Calculated properties

1. CsBiSe₂ (R-3m), on the lattice of SmCsSe2: PBEsol C33 62.91 GPa, C44 24.39 GPa, VRH Poisson's ratio 0.270, longitudinal sound velocity vl (polycrystalline) 3.125 km s⁻¹, polycrystalline transverse sound velocity 1.753 km s⁻¹, ΘD (elastic) 181.1 K
2. H₄PbNCl₃ (R3): PBEsol C33 40.61 GPa, C44 9.38 GPa, VRH Poisson's ratio 0.395, longitudinal sound velocity vl (polycrystalline) 3.401 km s⁻¹, polycrystalline transverse sound velocity 1.417 km s⁻¹, ΘD (elastic) 179.2 K
3. AlHfN (P4/nmm): BEEF-vdW C33 135.6 GPa, C44 68.39 GPa, VRH Poisson's ratio 0.238, longitudinal sound velocity vl (polycrystalline) 5.263 km s⁻¹, polycrystalline transverse sound velocity 3.088 km s⁻¹, ΘD (elastic) 427.5 K
4. ReW₈ (I4/mmm): r²SCAN C33 554.3 GPa, C44 163.8 GPa, VRH Poisson's ratio 0.283, longitudinal sound velocity vl (polycrystalline) 5.324 km s⁻¹, polycrystalline transverse sound velocity 2.926 km s⁻¹, ΘD (elastic) 387.2 K
5. CaBa₂S₃ (P-3m1): r²SCAN C33 83.07 GPa, C44 37.19 GPa, VRH Poisson's ratio 0.254, longitudinal sound velocity vl (polycrystalline) 4.763 km s⁻¹, polycrystalline transverse sound velocity 2.735 km s⁻¹, ΘD (elastic) 292.4 K
6. Rh2NiAl4 (R-3m): HSE06 C33 264.4 GPa, C44 81.17 GPa, VRH Poisson's ratio 0.280, longitudinal sound velocity vl (polycrystalline) 6.697 km s⁻¹, polycrystalline transverse sound velocity 3.702 km s⁻¹, ΘD (elastic) 508.7 K
7. Nb4FeIr3 (I4/mmm): PBEsol C33 403.8 GPa, C44 117.9 GPa, VRH Poisson's ratio 0.357, longitudinal sound velocity vl (polycrystalline) 5.247 km s⁻¹, polycrystalline transverse sound velocity 2.476 km s⁻¹, ΘD (elastic) 335.1 K
8. Ca₂OF₂ (P-3m1): r²SCAN C33 118.9 GPa, C44 63.09 GPa, VRH Poisson's ratio 0.295, longitudinal sound velocity vl (polycrystalline) 6.859 km s⁻¹, polycrystalline transverse sound velocity 3.696 km s⁻¹, ΘD (elastic) 514.6 K